Computed values

Calculations on BaAlGa (space group P-6m2) with PBE+D3(BJ) yield a density of states within about 0.2 eV of the Fermi level of 0.687 states/eV per atom and a mean Fermi velocity of 3.052 10⁵ m/s.

Calculations on NaCl-type hafnium carbide with PBEsol yield a volume of 12.2 Å³/atom.

With LDA, we obtain for KYS2 (space group R-3m) a hole mass (harmonic mean over directions) of 0.510 m_e.

With r²SCAN, we obtain for epsilon-HfH2 (space group I4/mmm) a density of states within about 0.2 eV of the Fermi level of 0.168 states/eV per atom, a mean Fermi velocity of 5.119 10⁵ m/s, a Drude plasma energy (mean over directions) of 4.068 eV, a Drude plasma energy (in the basal plane) of 4.045 eV, a Drude plasma energy (along c) of 4.113 eV and a resistivity times mean free path, ρλ (mean over directions) of 19.02 10⁻¹⁶ Ω m².

With PBEsol, we obtain for hexagonal YCo3B2 (space group P6/mmm) a bulk modulus of 225 GPa.

With SevenNet-l3i5 (machine-learned potential), we obtain for hexagonal vanadium monoselenide (space group P63/mmc) (remark: not the ground state) a lowest optical phonon at the zone centre (negative if imaginary) of -122.2 cm⁻¹.

With SCAN, we obtain for L12 AuCu3 (space group Pm-3m) (at 4 GPa) a theoretical band gap of 0.00 eV. As measured, AuCu3 (Pm-3m) at ambient pressure has a band gap of 0 eV (a metal, no gap).

With PBEsol, we obtain for hexagonal TiRhAl2 (space group P-6m2) a resistivity times mean free path, ρλ (mean over directions) of 9.279 10⁻¹⁶ Ω m², a resistivity times mean free path, ρλ (in the basal plane) of 7.996 10⁻¹⁶ Ω m², a resistivity times mean free path, ρλ (along c) of 13.66 10⁻¹⁶ Ω m², a Poisson's ratio (Hill average) of 0.269, a longitudinal speed of sound in a polycrystal of 6.506 km/s and a transverse speed of sound in a polycrystal of 3.659 km/s.

With PBEsol, we obtain for trigonal InAlPSb (space group P3m1) (constrained to the GaAlPSb lattice) a mean distance to the nearest neighbour of 2.460 Å and a mean distance from the In site to its 4 nearest neighbours of 2.605 Å.

Calculations on Cu3Au-type PtCu3 (-1.2% uniaxial strain parallel to [001]) with LDA yield a volume of 11.9 Å³/atom.

With PBEsol on HSE06 bands with spin–orbit coupling, we obtain for rhombohedral AlBP2 (space group R3m) (+0.8% uniaxial strain parallel to [0001]) an electron mobility at 300 K (across the stress, on average) of 351.0 cm²/(V s).

With PBE, we obtain for cubic Ag3Rh (space group Pm-3m) a volume of 16.8 Å³/atom.

Calculations on 2H-SiC (space group P63mc) (+2% biaxial strain in the (0001) plane) with GFN1-xTB (tight binding) yield an energy relative to the unstrained cell of 13.34 meV/atom and a mean in-plane stress, positive in tension of 9.145 GPa.

With PBEsol, we obtain for Al3PAsSb (space group Imm2) a theoretical band gap of 1.00 eV.

With LDA, we obtain for GaBP2 (space group R3m) (+1.8% shear strain between [0001] and [1-100]) an energy relative to the unstrained cell of 1.175 meV/atom and a shear stress of 1.355 GPa.

With vdW-DF, we obtain for ZnSiN2 (space group R3m) a lowest optical phonon at the zone centre (negative if imaginary) of 160.6 cm⁻¹.